crystal, symmetry, case, method, remark, emission FWHM at 300 K for hole capture in charge state -1 [eV]
defect chalcopyrite ZnGa2S4, "I-4, #82", S-on-Zn antisite (S_{Zn}), r²SCAN with HSE06 band edges, further charges may be stable, 0.55